Crystal; Space group; Case; Theory; Remark; Result
Cr1 N3 Sr3; No. 176; (0001) slab, 10.5 Å film; PBE; doubtful; electron affinity (EA) 2.28 eV
WC-type molybdenum mononitride; No. 187; -; PBE+SOC; -; D(E) averaged from about 0.4 eV below to about 0.4 eV above EF 0.568 states/eV per atom
CsCl-type ruthenium monosilicide; -; (1 1 0) slab, 8.2 Å film; LDA; -; work function 5.20 eV
Cd1 Ge2 Li2 Sn1; No. 160; (11-20) slab, 6.7 Å film; PBEsol; -; γ_surf 0.61 J m-2
Ta3NbS8; C2/m; -; rev-vdW-DF2; -; formation energy -1.23 eV/atom
Nb1 Si6 Ta2; No. 21; (0 0 1) slab, 19.7 Å film; LDA; -; work function 4.29 eV
Al4 As3 In2 P2 Sb1; No. 8; -; r2SCAN; -; conduction-band effective mass 0.14 mₑ
kotulskite (PdTe); P63/mmc; neutral Pd interstitial, 32-atom cell, Pd-rich; PBE; doubtful: it includes the strain energy of another functional's geometry; E_form 1.46 eV
cubic Laves phase CaPt2; -; neutral missing Ca atom (V(Ca)), 24-atom cell, Ca-rich; PBEsol; doubtful: it includes the strain energy of another functional's geometry; E_form 2.93 eV
C1 Ge1 Si2; No. 31; -; RPBE; -; D(E) averaged from about 0.2 eV below to about 0.2 eV above EF 0.110 states/eV per atom
Bi1 Sb1 Te3; No. 8; two-dimensional structure, 2 layers; PBE+D3(BJ); -; ionisation energy 4.79 eV
Co1 Fe1 Ni1; No. 156; (11-20) slab, 6.2 Å film; PBEsol; -; "mean NN distance 2.366 Å; extent of the slab's atomic coordinates along the surface normal 4.928 Å; min. internuclear distance 2.309 Å"